Within DFT-r2SCAN, TiTaPd4 (P4/mmm, No. 123) is found to have an elastic tensor component C11 of 246 GPa, an elastic tensor component C12 of 206 GPa, an elastic tensor component C13 of 148 GPa, an elastic tensor component C33 of 311 GPa, an elastic tensor component C44 of 78.7 GPa and an elastic tensor component C66 of 123 GPa.
La2TiRh3Ge4 (P-4m2, No. 115) was studied in DFT-r2SCAN, where its bulk resistivity times mean free path along the axis where the product is largest equals 36.0 ×10⁻¹⁶ Ω m².
Within r2SCAN+rVV10, KMnBi (P4/nmm) is found to have a 6p-projected electron count per Bi site in the occupied bands of 4.5 and a centroid of the occupied Bi 6p PDOS (E_VBM = 0) of -1.86 eV.
CaBiTi(PO4)3 (R3c, No. 161) was studied in DFT-r2SCAN, where its elastic tensor component C11 equals 180 GPa, its elastic tensor component C12 equals 80.5 GPa, its elastic tensor component C13 equals 61.3 GPa, its elastic tensor component C33 equals 133 GPa, its elastic tensor component C44 equals 27.6 GPa and its elastic tensor component C14 equals 15.5 GPa.
Y2Ga (Pnma, No. 62) was studied in DFT-r2SCAN, where its d ln μ/d ln V of the magnetic moment μ equals 0.37 and its B equals 57.2 GPa.
Within r2SCAN+rVV10, La4SbTe3 (I4/mmm, No. 139) is found to have a mean Bader effective charge QB of La of 1.52 e, a mean Bader effective charge QB of Sb of -1.74 e and a mean Bader effective charge QB of Te of -1.45 e.
Within r2SCAN+rVV10, CaAg2GeSe4 (I222, No. 23) is found to have a volume of 24.4 A^3/atom.
NiPtSi2 (P2_1/m, No. 11) was studied in DFT-r2SCAN (remark: metallic, and in good metals electrons carry most of the heat), where its electronic thermal conductivity LσT at room temperature (Wiedemann–Franz) equals 34 W/m-K, its K/μ equals 2.18, its longitudinal sound velocity equals 5.64 km/s, its transverse wave speed cT equals 3.01 km/s, its mean sound speed equals 3.36 km/s, its T_Debye equals 420 K and its amorphous limit of the lattice thermal conductivity equals 1.1 W/m-K.
Within DFT-r2SCAN, SrPd4Zn6 (P-6m2, No. 187) is found to have an EFG tensor eigenvalue Vzz for Sr of -3.83 ×10²¹ V/m², an EFG asymmetry parameter η at the Sr site of 0.00, an absolute value of the nuclear quadrupole coupling constant of strontium of 28.2 MHz and a maximum strontium nuclear quadrupole resonance (NQR) frequency of 4.70 MHz.
YIr2CuB (P4/mmm, No. 123) was studied in DFT-r2SCAN, where its volume equals 14.6 A^3/atom.
Pa2ZnAl3 (P63/mmc) was studied in DFT-r2SCAN, where its Fermi-level density of states equals 0.82 per eV per atom.
La3AlVS7 (P6_3, No. 173) was studied in DFT-r2SCAN, where its net magnetization equals 0.00 μB/atom.
Ta2S8At (I422) was studied in r2SCAN+rVV10, where its lightness (L*) equals 65, its colour parameter a* equals -4, its yellowness (b*) equals -4 and its colour coordinate C* (CIELAB) equals 6.
Within DFT-r2SCAN, Pb3Se2At2 (C2/m, No. 12) is found to have an Eg (r2SCAN, no SOC) of 1.37 eV.
Within DFT-r2SCAN, SrCaCu10 (Pmmm) is found to have a volume of 15.2 A^3/atom.
PbUTaS6 (P-31c, No. 163) was studied in r2SCAN+rVV10, where its electron effective mass equals 7.20 m0.